Computed values

Co2PtNi2Al5 [P4/mmm]; r2SCAN+rVV10; ΔH_f -0.7 eV atom⁻¹
In6GaPAs6 [R3m], Ga_As[0] (site 1 of 6), 42-atom supercell; HSE06 (remark: doubtful: the moment doesn't fit the electron count, so bands are partly filled on this k-mesh); computed E_LUMO − E_HOMO 0.000 eV; net spin magnetisation per cell 0.502 μ_B; maximum atom-resolved spin moment 0.075 μ_B